First-principles data

(110) cubic RhSrKH6 surface [No. 216], thickness t = 8.1 Å by HISS (remark: doubtful: it includes the strain energy of another functional's geometry) → γ_surf 0.4 J m-2
ScInAl [P-6m2], (11-20) surface, 9.3 Å film by r2SCAN → γ_surf 1.0 J m-2
LiO2 [Pa-3], (001) surface, 7.2 Å film by r2SCAN-L (remark: doubtful: it includes the strain energy of another functional's geometry) → γ_surf 0.1 J m-2
Sr4Ca3Zn2 [C2/m], (010) surface, 4.2 Å film by HSE06 (remark: doubtful: it includes the strain energy of another functional's geometry) → γ_surf 0.4 J m-2
(10-10) hexagonal Rh5Cr surface [No. 189], thickness t = 4.0 Å by MACE-MPA-0 (machine-learned potential) → γ_surf 2.4 J m-2
(100) orthorhombic AlB2PAs2 surface [No. 44], thickness t = 7.0 Å by LDA (remark: doubtful: it includes the strain energy of another functional's geometry) → γ_surf 1.3 J m-2
(0001) hexagonal CmCl3 surface [No. 176], thickness t = 8.2 Å by HISS (remark: doubtful: it includes the strain energy of another functional's geometry) → γ_surf 0.3 J m-2
(110) cubic MoNb2Ti surface [No. 225], thickness t = 11.3 Å by r2SCAN → γ_surf 2.3 J m-2
(11-20) rhombohedral PbMgS2 surface [No. 166], thickness t = 3.9 Å by N12 (remark: doubtful: it includes the strain energy of another functional's geometry) → γ_surf 0.2 J m-2
(010) monoclinic AcCN2F surface [No. 11], thickness t = 10.3 Å by r2SCAN+SOC (remark: doubtful: it includes the strain energy of another functional's geometry) → γ_surf 0.8 J m-2
Zn5STe4 [Imm2], (100) surface, 4.2 Å film by vdW-DF2 (remark: doubtful: it includes the strain energy of another functional's geometry) → γ_surf 0.2 J m-2
(010) monoclinic Al2Si2O7 surface [No. 14], thickness t = 9.3 Å by rigid-ion Morse (force field) → γ_surf 1.7 J m-2
(001) tetragonal WTa2O6 surface [No. 136], thickness t = 8.5 Å by HSE06 (remark: doubtful: it includes the strain energy of another functional's geometry) → γ_surf 2.1 J m-2
hexagonal YH3O3 [P63/m], (0001) surface, 8.7 Å film by r2SCAN → γ_surf 0.8 J m-2
(110) tetragonal Cr3W2V surface [No. 123], thickness t = 4.2 Å by r2SCAN → γ_surf 3.4 J m-2
(11-20) rhombohedral TiTaSi2 surface [No. 166], thickness t = 5.4 Å by BLYP (remark: doubtful: it includes the strain energy of another functional's geometry) → γ_surf 1.4 J m-2
(11-20) rhombohedral Al2IrLa surface [No. 160], thickness t = 10.9 Å by MACE-MPA-0 (machine-learned potential) → γ_surf 1.2 J m-2
(110) tetragonal Pd3Mo2 surface [No. 139], thickness t = 5.8 Å by PET-OMat-S (machine-learned potential) → γ_surf 2.2 J m-2
(101) tetragonal Mo4Ta5 surface [No. 139], thickness t = 12.1 Å by r2SCAN+SOC (remark: doubtful: it includes the strain energy of another functional's geometry) → γ_surf 3.2 J m-2
(110) tetragonal Ir4FeRu4 surface [No. 139], thickness t = 11.3 Å by r2SCAN → γ_surf 3.3 J m-2
Ca2MgPd2 [Immm], (100) surface, 6.5 Å film by r2SCAN → γ_surf 1.0 J m-2
(11-20) hexagonal Nb4C2SiGe surface [No. 187], thickness t = 6.4 Å by HISS (remark: doubtful: it includes the strain energy of another functional's geometry) → γ_surf 2.6 J m-2
(010) orthorhombic Ni4Pt3 surface [No. 71], thickness t = 8.9 Å by MEAM (force field) → γ_surf 2.0 J m-2
(001) monoclinic ThNa2K2O4 surface [No. 12], thickness t = 7.1 Å by rMS-RPBEl (remark: doubtful: it includes the strain energy of another functional's geometry) → γ_surf 0.2 J m-2